DFT results

## bare Cu(111) surface, bis(ethylcyclopentadienyl)manganese adsorbed, surface cell area 0.88 nm²
r2SCAN+rVV10 results
remark: crowded by its periodic images; includes a change of spin, on which the methods differ by about 1 eV
minimum H(molecule)–Cu(surface) distance: 2.56 Å
net charge of the adsorbed molecule by Bader charge analysis: 0.21 e